With r2SCAN+rVV10, we obtain for HgInAlSe4 (I-4, #82) a net moment of 0.00 μB per atom.

With DFT-r2SCAN, we obtain for the (114) face of Fe7Al (I4/mmm, #139) a surface energy of 2.43 J/m².

With the study of a defect (r2SCAN, against HSE06's band edges, with one trapped carrier's self-interaction removed), we obtain for interstitial Na in Al2Si2O7 (C2/c) a defect's formation energy in mid-gap, under the growth that favours it of 1.11 eV and an interstitial's formation energy in mid-gap, from its element of -0.32 eV.

Calculations on YSBr (Pmmn, #59) with optB86b-vdW yield a volume of 28.9 Å³ per atom.